Computed values

We ran PBEsol on the Mg₃Y₂Au₄ (101̄0) surface [No. 164] (12.3 Å slab) (remark: doubtful: the cell's symmetry or starting geometry may have kept it from a lower structure) and found that its WF is 3.29 eV.
When the VCo₅ (010) surface [No. 65] (10.5 Å slab) is calculated with PBEsol (remark: doubtful), the WF is 4.64 eV.
We ran r2SCAN on the (110) surface of TiMnRhCo [F-43m] (6.3 Å film) (remark: doubtful) and found that its WF is 4.48 eV.
We ran optB86b-vdW on the Rh₅Zn (101) surface [No. 123] (13.1 Å slab) and found that its WF is 4.86 eV.
We ran r2SCAN on a (101) surface slab of WRh₃Al₂ (film thickness ca. 11 Å, Miller indices {301} in the underlying tetragonal lattice, Co substitution at the outermost Al positions) and found that its WF is 4.19 eV.
When a (100) surface slab of NiHfAs₂ (thickness ≈ 10 Å, indices referred to the ordered cell) is calculated with HSEsol, the WF is 4.53 eV.
When the (100) surface of LaRhSiN [P4/nmm] (4.0 Å film) is calculated with r2SCAN, the WF is 3.08 eV.
When a (110) surface slab of Y₂RuCo (thickness ≈ 7 Å, Cu substituted for the outermost Co) is calculated with r2SCAN, the WF is 3.68 eV.
When the VHf₂NbC₄ (010) surface [No. 12] (7.9 Å slab) is calculated with GAM, the WF is 3.54 eV.
We ran r2SCAN on the CuSn₂ (111) surface [No. 225] (11.1 Å slab) and found that its WF is 4.23 eV.
When the (101) surface of ZrNi2Ge3 [I4/mmm] (7.7 Å film) is calculated with HSE06, the WF is 4.83 eV.
When the Cu₄MnTe₄ (001) surface [No. 121] (5.9 Å slab) is calculated with HSE06, the WF is 4.94 eV.
When the MnFeGa (110) surface [No. 107] (9.2 Å slab) is calculated with r2SCAN (remark: doubtful), the WF is 4.14 eV.
When a (001) film of NiAu (about 14 Å thick) is calculated with HSE06 (remark: doubtful), the WF is 4.78 eV.
We ran LDA on a 2D form of vanadium trichloride [No. 162] (1L) and found that its WF is 5.96 eV.
When the L12 VPd₃ (111) surface (6.6 Å slab) is calculated with BEEF-vdW, the WF is 4.97 eV.
We ran r²SCAN+rVV10 on the (100) surface of CoAu2Zn5 [I4/mmm] (7.9 Å film) and found that its WF is 4.46 eV.
When the (101) surface of FeCu2Al4 [I4/mmm] (7.6 Å film) is calculated with HSE06, the WF is 4.56 eV.
When a (110) surface slab of WNi₂ (~11 Å thick ({111} of the parent cubic lattice), outermost Ni replaced by Pd) is calculated with r2SCAN, the WF is 5.29 eV.
When the InAuAs₂ (010) surface [No. 12] (5.5 Å slab) is calculated with HISS, the WF is 3.88 eV.
We ran LDA on the WC-type ZrSe (112̄0) surface [No. 187] (5.3 Å slab) and found that its WF is 4.04 eV.
We ran vdW-DF-cx on the TiPd₄ (110) surface [No. 87] (13.1 Å slab) and found that its WF is 4.37 eV.
We ran HSE06 on a 2D form of silicon sesquitelluride (remark: doubtful) and found that its WF is 4.93 eV.
We ran BEEF-vdW on the (100) surface of Ti4Nb4Zn [I4/mmm] (9.4 Å film) and found that its WF is 3.72 eV.